Simulation summary

[DFT-r2SCAN] amorphous InGaZnO4 (cooled at 3 K/ps), Ga atom (bonded to 4 O; 3.51 Å from the defect) at an O vacancy (charge 0; the missing O was bonded to 2 In and 1 Zn; nearest metals In at 1.8 Å, In at 1.9 Å, Zn at 2.0 Å, Ga at 3.0 Å and Zn at 3.4 Å) (remark: not checked against measurements; a learned potential made the glass; with the core hole its sign may differ): initial-state Ga 1s core-level binding energy shift relative to the Ga average in the defect-free film = 0.38 eV, initial-state ΔBE(Ga 1s) vs. the same atom without the defect = 0.38 eV